compound & space group & system & theory & remark & magnetization M [μ_B/atom] \\
\hline
In$_{3}$Au$_{2}$Co & #156 & - & DFT (r2SCAN) & - & 0.27 \\
Ru$_{3}$Mn & #166 & - & DFT (PBEsol) & not the ground state & 0.97 \\
CrTa$_{2}$C$_{2}$ & #166 & ferromagnetic & DFT (PBE) & - & 0.28 \\
AgCoMo$_{3}$Nb$_{3}$ & #146 & (0001) biaxial strain, ε$_{∥}$ = +1.5%, ε$_{⊥}$ = 0 & DFT (PBE) & - & 0.17 \\